crystal, symmetry, system, functional, remark, result
"AlP:C (F-43m, N_C = 3.8×10²⁰ cm⁻³, 1.56% of P sites)", -, "periodic dopants in charge state q = 0, undoped lattice parameters from r2SCAN, w/o SOC", TASK on r²SCAN geometries, not checked against measurements, "band velocity relative to the undoped band's (corrected for the array's band folding, at the Fermi surface) 0.98; spectral weight kept by the unfolded band (at the Fermi surface) 98 %; share of the band on C (at the Fermi surface) 1.6 %; share of the band on the replaced atom before doping (at the Fermi surface) 1.3 %"
hydrogen interstitial (H_i) in a-In-Hf-Zn-O with In:Hf:Zn = 3:1:2, -, "N = 145 atoms, sample 2", r2SCAN meta-GGA, "a learned potential made the glass; the activation energy is too high, to judge by measurements on In-Ga-Zn oxides", long-range migration barrier from the deepest site (charge +1) 1.19 eV
reaction of SiCl(CH₃)(OCH₃)₂ with CH₃OH to form SiCl(OCH₃)₃ and CH₄ in the gas phase, -, -, PBE0-D3(BJ)//ωB97X-D3(BJ), the same calculation in ωB97M-V missed its lab check on activation energies, "activation enthalpy at 298 K (from separated reactants, singlet path) 148.4 kJ/mol"
first-order saddle point on the gas-phase ligand-exchange pathway from SiH(CH₂CH₃)₂(CH₃) + Zn(C₂H₅)₂ to SiH(CH₂CH₃)₃ + Zn(C₂H₅)(CH₃), -, on the singlet potential energy surface, ωB97X-D3(BJ), -, magnitude of the imaginary frequency 254 cm-1; Si-Zn distance (additional bond between the two reactants) 2.43 Å; Si-Zn Mayer bond order (additional bond between the two reactants) 0.26; total Hirshfeld charge on the first reactant's atoms -0.14 e
VN, P6̄m2, "Cr_V center, rich limits from the elemental reference phases or the onset of spontaneous vacancy formation, neglecting secondary compound phases", optB86b-vdW on r²SCAN geometries, not checked against measurements, "solution energy (V-rich, Cr from bulk Cr) 1.01 eV; solution energy (N-rich, Cr from bulk Cr) -1.72 eV"
2H-MoS2, P63/mmc, "C on S's site next to C on S's site, 2H polytype, at the measured lattice, charge 0, D3h symmetry, local vibrational mode: the 2nd highest of 5, shared by the defect's C and C, 2-fold degenerate", r2SCAN meta-GGA, -, "share of the mode's kinetic energy (on one of the defect's two C) 0.45; share of the mode's kinetic energy (on the other of the defect's two C) 0.45; share of the mode's kinetic energy (on a Mo 2.02 Å from the defect's C, the highest in share of 3 such) 0.03; share of the mode's kinetic energy (on a Mo 2.02 Å from the defect's C, the 2nd highest in share of 3 such) 0.03; share of the mode's kinetic energy (on a Mo 2.02 Å from the defect's C, the 3rd highest in share of 3 such) 0.03"
zinc-blende GaAs, F-43m, "Te on As's site next to a vacancy of Ga, net spin 2 μB at charge 0 and 1 μB at charge -1", DD-r²SCAN + one-dimensional multiphonon theory with HSE06 coupling, "from an extrapolated curve; such values missed their lab check badly, and real capture can be far faster", direct multiphonon capture cross-section at 300 K (hole capture at charge -1) 1.4e-14 cm²
bulk Fe₂O₃ crystal, R-3c, etch reaction 1/2 Fe2O3(s) + 3 HCOOH(g) → Fe(HCOO)3(g) + 1.5 H2O(g), HSE06-D3(BJ)//r²SCAN+rVV10, only r2SCAN+rVV10 has a lab check's verdict; the last uptake includes an O atom's return to its site, overall reaction energy per atom removed 0.78 eV